Calculated properties

We ran r2SCAN-D4//ωB97X-D3(BJ) on the gas-phase ion-pair formation e⁻ + Hf(CH2Ph)Cl3 → HfCl3⁻ + CH2Ph⁺ + e⁻ (remark: not checked against measurements) and found that its reaction threshold energy from thermochemistry at 0 K is 9.05 eV.

We ran ωB97M-V/SMD//B3LYP-D4 on the aqueous cleavage of the Si-N bond of Si(OPO(OH)2)(OH)2-NHSiH3 (a cluster model of nitride in phosphoric acid) by water (helped by H3PO4) (associative attack at 1 molar etchant, with 3 more water molecules included explicitly) (remark: this method missed its lab check) and found that its product complex (PC) electronic energy relative to infinitely separated reactants is -140.5 kJ/mol.

When the oxidative reaction of CH3C(O)OOH with the Ge–Ge linkage of GeH(GeH3)F–GeH3 (a molecular model of germanium) in aqueous medium (with 3 extra water molecules treated explicitly, 1 mol L⁻¹ etchant, oxidation via a multistep mechanism) is calculated with ωB97M-V/C-PCM//B3LYP-D4 (remark: this method missed its lab check; ωB97M-V's barriers for Ge and SiGe are far above those from measured etch rates), the effective activation Gibbs energy at 25 °C (maximum rise above the lowest preceding minimum, reactants included) is 139.0 kJ/mol and the log10 of the per-bond transition state theory rate in s⁻¹ at 25 °C in 1 M etchant is -11.6.

We ran CCSD(T)-corrected RPA+rSE//r2SCAN+rVV10 on RuCp2 adsorbed on bare Si(100), with buckled dimers (p(2×2)) (molecularly adsorbed at 0.85 per nm²) (remark: not checked against measurements; partly dissociated, with a bond stretched by over 18%) and found that its adsorption energy, negative when adsorption is favourable is -2.28 eV.

When the gas-phase dissociative electron attachment e⁻ + Si(allyl)H3 → Si(allyl)H2⁻ (rearranged) + H is calculated with CCSD(T)//ωB97X-D3(BJ) (remark: not checked against measurements), the reaction threshold energy from thermochemistry at 0 K is 2.51 eV.

When the reaction O-H* + Ge2H6 → O-GeH3* + GeH4 on NH2/OH/NH-terminated amorphous Si2N2O (1.7, 3.4 and 3.4 groups/nm², respectively) (1.18 nm² supercell) is calculated with ωB97M-V//r2SCAN+rVV10 (remark: not checked against measurements; its edge-sharing tetrahedra may be unusually reactive; one patch of a glass that a learned potential made; the slab has a lower form), the reaction energy from the separated reactants to the adsorbed products is -0.41 eV, the energy of the separated products relative to the separated reactants is -0.08 eV and the product desorption energy is 0.33 eV.

When the attack of the F⁻ ion on Si(SiH3)3–Cl (a cluster mimicking halogen-etched silicon) with Si–Cl bond cleavage under aqueous conditions (associative attack at 1 molar etchant, with 3 more water molecules included explicitly) is calculated with ωB97M-V/SMD//B3LYP-D4 (remark: this method missed its lab check), the ΔE_elec of the reactant complex vs. separated reactants is -34.7 kJ/mol, the electronic energy of the intermediate (IM, adduct) relative to the separated-reactant asymptote is -93.3 kJ/mol and the product complex (PC) electronic energy relative to infinitely separated reactants is -105.6 kJ/mol.

We ran RPBE//rev-vdW-DF2 on the reaction RhCl2* → RhCl* + Cl* on Rh(211) precovered with 3.7 Cl per nm² (1.07 nm² cell) and found that its Ea from the adsorbed reactant is 0.44 eV, its Ea of the reverse step, with the products adsorbed apart as the reference is 0.34 eV and its ΔΔE_TS (covered − clean, each vs. gas phase) is 1.04 eV.

When an O atom (bonded to 3 In; 2.67 Å from the defect) at interstitial H (charge +1; as a hydroxyl; nearest metals Zn at 2.4 Å, Zn at 2.6 Å, In at 2.6 Å, In at 2.8 Å and In at 3.0 Å) in amorphous In-Zn-O with In:Zn = 1:1 is calculated with HSE06 on r2SCAN geometries (remark: such values missed their lab check; a learned potential made the glass), the oxygen-17 quadrupolar coupling C_Q is 5.41 MHz.

We ran LAK on r2SCAN geometries on a Ga atom (bonded to 4 O; 3.09 Å from the defect) at an O vacancy holding one H (charge -1; as H on metal; the missing O was bonded to 3 In; nearest metals In at 1.6 Å, In at 2.1 Å, Ga at 3.1 Å, In at 3.5 Å and In at 3.6 Å) in amorphous In-Ga oxide (In:Ga = 1:1) (remark: such values missed their lab check; a learned potential made the glass; it may ionize in a larger cell; metals trap two of the electrons, and in HSE06 such forms are almost never as stable as charge +1) and found that its ⁷¹Ga quadrupole coupling constant (C_Q) is 18.8 MHz.

We ran r2SCAN ΔSCF on r2SCAN+rVV10 geometries on a Nb atom (bonded to 5 O) of gaseous pentaethoxoniobium (Nb(OEt)5) (gas phase, single molecule) (remark: its lab check passed, but lacked some of these elements; less sure for a transition metal in a compound) and found that its Nb 3d5/2 core-level shift with respect to Nb bound to 5 Cl atoms in gaseous NbCl5 is -2.64 eV, its initial-state part of BE(Nb 3d5/2) − BE(3d5/2 of Nb bonded to 5 Cl in NbCl5 gas) is -2.76 eV and its final-state contribution to the Nb 3d5/2 core-level shift relative to Nb bonded to 5 Cl in gas-phase NbCl5 is 0.12 eV.

When the aqueous oxidation of the Ga-N bond of Ga(OH)2(H2O)-NH2 (a cluster model of GaN) by H2O2 (3 further explicit waters, etchant at 1 mol/L, multistep oxidation) is calculated with ωB97M-V/SMD//B3LYP-D4 (remark: this method missed its lab check; probably too high, as this functional overestimates saddles with a long O-O bond; the metal has fewer neighbors than in many solids, so may react far more easily than its film; the metal may hold too few waters; ωB97M-V's barriers on metals are below measured ones), the gas-phase electronic contribution to ΔG‡ at 25 °C is -0.4 kJ/mol, the continuum solvation contribution to ΔG‡ at 25 °C is 110.6 kJ/mol, the ZPE correction to the activation free energy at 25 °C is -0.9 kJ/mol, the thermal enthalpy component of the free energy barrier at 25 °C is -0.9 kJ/mol and the activation entropy term −TΔS‡ at 25 °C is 53.8 kJ/mol.

We ran rev-vdW-DF2 on Ir_5 cluster on monolayer MoTe2 (lowest-energy structure found, unreacted with the surface) (remark: the same calculation in r2SCAN+rVV10 missed its lab check) and found that its energy released per atom when isolated adatoms aggregate into the cluster (positive if exothermic) is 1.33 eV, its E_form per atom (vs. bulk metal) is 2.73 eV and its Eb/n relative to isolated gas-phase atoms (positive = bound) is 4.98 eV.

We ran r²SCAN on an H atom (neighbours Ga at 1.73 Å (which has 3 O), Zn at 1.84 Å (3 O); nearest O at 2.63 and 2.65 Å) at an O vacancy holding one H (charge 0; as H on metal; the missing O was bonded to 2 Ga and 2 Zn; nearest metals Ga at 1.6 Å, Ga at 1.7 Å, Zn at 2.1 Å, Zn at 2.4 Å and Zn at 2.9 Å) in amorphous Ga-Zn-O with Ga:Zn = 1:1 (remark: not checked against measurements; a learned potential made the glass; this form is never the stable one in HSE06) and found that its ¹H isotropic hyperfine coupling constant is 267 MHz, its smallest-magnitude eigenvalue of the ¹H hyperfine matrix is 264 MHz, its second-strongest principal hyperfine coupling to the hydrogen-1 nucleus is 267 MHz and its A_max(¹H) (hyperfine principal value of largest magnitude) is 271 MHz.

When the gas-phase dissociative ionization e⁻ + GeCl(OH)3 → Ge(OH)3 + Cl⁺ + 2 e⁻ is calculated with CCSD(T)//ωB97X-D3(BJ) (remark: not checked against measurements), the reaction threshold energy from thermochemistry at 0 K is 17.08 eV.

When an N atom (bonded to 2 C and Si, and to Al of the surface; one of 2 alike) of intact adsorbed SiMe2(NMe2)2 on clean NiAl(110) surface (θ = 1.08 nm⁻²) is calculated with r2SCAN ΔSCF on r2SCAN+rVV10 geometries (remark: not checked against measurements), the initial-state part of the N 1s shift (relative to N bonded to 2 C and Si in gaseous SiMe2(NMe2)2, after adding the adsorbate-free surface's work function) is 3.22 eV.

We ran optB88-vdW//rev-vdW-DF2 on the reaction MoO(C6H6)* → Mo(C6H6)* + O* on Mo(110) precovered with 10.7 O per nm² (1.12 nm² cell) (remark: the same calculation in rev-vdW-DF2 missed its lab check on clean surfaces' barriers; the layer rearranges into a higher form than its reference, and a lower one may exist; the layer has a lower arrangement that the search missed; the barrier may be far too high, as the path may not begin at the reactant's lowest pose; only an estimate, as no saddle converged) and found that its Ea from the adsorbed reactant is 1.60 eV.

We ran HSE06 on r2SCAN geometries on a Ga atom (bonded to 4 O; 3.42 Å from the defect) at an O vacancy holding two H (charge +2; as one H on metal and a hydroxyl; the missing O was bonded to 1 In, 1 Ga and 2 Zn; nearest metals Zn at 1.7 Å, Ga at 2.0 Å, Zn at 2.1 Å, In at 3.0 Å and Ga at 3.4 Å) in a-InGaZnO (In:Ga:Zn = 3:1:2) (remark: such values missed their lab check; a learned potential made the glass; includes a lasting rearrangement of the glass) and found that its ⁷¹Ga quadrupole coupling constant (C_Q) is -14.8 MHz.

When the H–Ru pair (neutral atoms, isolated) (lowest-energy state found, separate α and β spatial orbitals) is calculated with scalar-relativistic ωB97M-V (remark: unlike r2SCAN's), the Nα − Nβ at R = 0.25 Å is 1.

We ran r2SCAN-D4//ωB97X-D3(BJ) on gaseous Mo(O)EtCl (name: chloro(ethyl)oxomolybdenum) (remark: not checked against measurements) and found that its vertical electron detachment energy of the rearranged anion is 2.27 eV.

We ran r2SCAN on r2SCAN+rVV10 geometries on the reaction Si-O + NH3 → Si-NH2 + H-O of one molecule with one Si-O bond in vitreous Si4O5N2 (single site chosen for a low-energy transition state: bond length 1.65 Å, Si under attack with 2 O and 2 N neighbors, departing O with 2 Si neighbors and a bond angle of 91°) (remark: not checked against measurements; a learned potential made the glass) and found that its initial-state energy (molecule next to the bond) referenced to the free gas and the bare glass is -0.09 eV.

We ran r²SCAN on Cl substituting for Ti at the coincidence interface of C54 TiSi2(001) with Si-terminated 3C-SiC(111) (one solute atom per 0.59 nm², matched at 3:7 surface cells, rotated by 10.7°, SiC strained by 1.6% and 1%, with a the shortest axis and c the longest) (remark: not checked against measurements; an idealized interface, with no sites tried inside the SiC; the two sides sheared, so it depends on the coverage; the solute relaxes over 1 Å off that site) and found that its lowest segregation energy, referenced to a substitutional site in bulk TiSi2 (negative values favour segregation) is -3.63 eV.

We ran rev-vdW-DF2 on O adatom layer on the (111) face of nickel (surface cell area 0.85 nm²) (remark: not checked against measurements; a forced packing, past saturation) and found that its ΔEf per adsorbate at 18.9 nm^-2 vs. O2(g), mean is -1.01 eV.

When Al on C's site in Si2CN4 (Aea2) is calculated with HSE06, the distance between Al and its nearest neighbor N in the +3 charge state is 1.90 Å, the off-center displacement of Al (charge state +3) is 2.87 Å, the distance between Al and its nearest neighbor N in the 0 charge state is 1.69 Å, the off-center displacement of Al (charge state 0) is 0.99 Å, the distance between Al and its nearest neighbor N in the -1 charge state is 1.66 Å and the off-center displacement of Al (charge state -1) is 0.06 Å.

We ran r²SCAN on the CsCl-type RuAl Σ9 (221)[1-10] symmetric tilt grain boundary with interstitial B (solute coverage 1.25 atoms/nm²) (remark: not checked against measurements) and found that its E_seg (best site, relative to the matching site in bulk RuAl, negative if bound) is -1.78 eV.

When the gas-phase dissociative electron attachment e⁻ + GeHMeCl2 → GeHCl2 + CH3⁻ is calculated with r2SCAN-D4//ωB97X-D3(BJ) (remark: not checked against measurements), the reaction threshold energy from thermochemistry at 0 K is 3.22 eV.

When an O atom (bonded to 4 In; 3.52 Å from the defect) at interstitial H (charge +1; as a hydroxyl; nearest metals In at 2.5 Å, In at 2.6 Å, In at 2.9 Å, In at 3.1 Å and In at 3.3 Å) in amorphous-phase In2O3 is calculated with LAK on r2SCAN geometries (remark: such values missed their lab check; a learned potential made the glass; the structure isn't a minimum in HSE06), the oxygen-17 quadrupolar coupling C_Q is 3.86 MHz.

When the reaction 2 Ni(iPr-dad)2(g) + SiHCl3(g) → Ni2Si(s) + 4 CH3CHCH2(g) + 4 CH3CN(g) + 4 C2H4(g) + 4 HCN(g) + 3 H2(g) + 3 HCl(g) (iPr-dad: 1,4-diisopropyl-1,4-diazabutadiene) is calculated with optB88-vdW//rev-vdW-DF2 (remark: this method missed its lab check, putting depositions too far uphill), the E_elec(products) − E_elec(reactants) is 16.14 eV, the Gibbs free energy of reaction at 200 °C and 1 bar partial pressure of each gas is -0.93 eV, the Gibbs free energy of reaction at 300 °C and 1 bar partial pressure of each gas is -4.04 eV and the Gibbs free energy of reaction at 400 °C and 1 bar partial pressure of each gas is -7.13 eV.

We ran r2SCAN+rVV10 on a polar o-phase (Pca21) ZrO2 (011) film with 8 layers of metal ions and vacuum on both sides (polar axis [001], H2O-covered surfaces (5 H2O/38 Å² each)) (remark: not checked against measurements; some molecules are loosely bound and turn easily; sensitive to the arrangement of H) and found that its vacuum level of the positively polarized surface relative to the negatively polarized surface is -2.07 eV.

When CH3CCH(a) → CH2CCH(a) + H(a) on the (110) face of CsCl-prototype RuSi terminated by both Ru and Si is calculated with rev-vdW-DF2 (remark: this method missed its lab check), the Ea from the adsorbed reactant is 0.69 eV and the transition-state energy relative to the gas-phase reactant is -1.09 eV.

When the gas-phase dissociation WCpH → WH + Cp is calculated with r2SCAN-D4//ωB97X-D3(BJ) (remark: not checked against measurements), the BDE at 0 K is 3.86 eV.

When a C atom (bonded to N and 3 C) of gaseous tert-butylhydrazine (tBuNHNH2) (gas phase, single molecule) is calculated with r2SCAN on r2SCAN+rVV10 geometries, the ground-state partial charge on C from Bader analysis is 0.43 e and the Bader charge on C in the core-hole state, including the charge of the hole is -0.71 e.